Calculations on the (101) surface of HfNb2N (P4/nmm) (9.3 Å film) with GGA-PBEsol yield an electronic DOS in a window of about ±0.2 eV centered on the Fermi energy of 0.839 states/eV per atom. With r²SCAN, we obtain for Mg4BC (P3m1) (remark: doubtful: the cell and its end members may not have kept one structure) an enthalpy of mixing ΔH_mix from the P-3m1 end members Mg2B and Mg2C of -177.1 meV/atom. Calculations on SnGe2SiSe4S4 (P2) with PET-OMat-S (machine-learned potential) yield a polycrystalline shear wave velocity of 1.833 km/s and a Debye temperature derived from elastic moduli of 197.0 K. With GGA-PBEsol, we obtain for Ag_Pd in HfPdCu (P4/nmm) (1 in 8) an electronic DOS in a window of about ±0.4 eV centered on the Fermi energy of 0.333 states/eV per atom. With optB88-vdW, we obtain for Sn_Sb (5-fold site) in La2PtNi4Sb3 (C222) (1 in 9) (remark: doubtful: it includes the strain energy of another functional's geometry) an energy of substitution of 0.51 eV. With r2SCAN+D3(BJ), we obtain for a freestanding sheet of MgBrAt (C2/m) (1 layer) an average electron effective mass of 0.27 m0. With HSE, we obtain for the (110) surface of Zr4AgZn (P4/mmm) (9.2 Å film) (remark: doubtful: it includes the strain energy of another functional's geometry) a surface energy σ of 1.83 J/m². With r²SCAN, we obtain for YbCuSb2 (P4/nmm) an E_f of -0.62 eV atom⁻¹. Calculations on palladium selenite (C2/m) with GGA-PBEsol (remark: doubtful: it includes the strain energy of another functional's geometry) yield an E_f of -0.62 eV atom⁻¹. Calculations on Sn substituting for Ga (site 4 of 4) in ScGa4Al3N8 (Cm) (1 in 8) with r²SCAN yield a unit-cell parameter a of 11.82 Å, a lattice constant b of 3.220 Å, a c-axis lattice parameter of 11.14 Å, an avg. dopant–NN distance (4 neighbors) of 2.090 Å and a volumetric strain based on volume per atom of 3.037 %. With GGA-PBEsol, we obtain for neutral Va_Ir in NbFeIrAl (F-43m) (32-atom cell) an electronic DOS in a window of about ±0.4 eV centered on the Fermi energy of 0.546 states/eV per atom, a DOS spin polarization near EF of 56.63 %, a net spin magnetic moment per cell of 4.695 Bohr magnetons and a largest on-site spin moment of 1.364 Bohr magnetons. With r2SCAN+D3(BJ)-ATM+SOC, we obtain for TiMoSi (Pnma) an electronic DOS in a window of about ±0.4 eV centered on the Fermi energy of 0.472 states/eV per atom. With PET-OMAD-S (machine-learned potential), we obtain for vanadium at the tungsten position in B2 W0.5Mo0.5 (Pm-3m) (1 in 16) an energy of substitution of -0.42 eV. With r²SCAN, we obtain for the Ca3Pt2Au(1 0 0) surface (Cmmm) (9.8 Å film) an electronic DOS in a window of about ±0.2 eV centered on the Fermi energy of 0.307 states/eV per atom. Calculations on Hf2TiTe9 (P-1) with PET-OMat-S (machine-learned potential) (remark: doubtful: it includes the strain energy of another functional's geometry) yield an enthalpy of mixing ΔH_mix from the P21/m end members HfTe3 and TiTe3 of 2.115 meV/atom. Calculations on CaMgCu (P21/c) with r2SCAN-L yield an electronic DOS in a window of about ±0.4 eV centered on the Fermi energy of 0.566 states/eV per atom.